{"formula": "[Bi(HO2)2(H2O)4]⁺(aq)", "case": "roughly octahedral, singlet, ligand bound by 2 O, protonated at O ×2; ligand, in any protonation state: peroxide", "xc": "ωB97M-V/SMD//B3LYP-D4 with no outer waters", "lowest Wiberg bond order from Bi to the ligand's O": 0.57, "highest Wiberg bond order from Bi to the ligand's O": 0.58, "lowest Bi–O(H2O) WBI": 0.15, "largest Bi–water Wiberg bond order": 0.27}